Task: estimate the RPBE result for a 2D slab of CdO (cadmium oxide).
Answer: average two-dimensional elastic modulus E$_{2D}$ 76.36 N/m

Q: What does GFN1-xTB (tight binding) give for a 2D slab of PtSe$_2$ (platinum selenide)?
A: The average two-dimensional elastic modulus E$_{2D}$ is 46.34 N/m.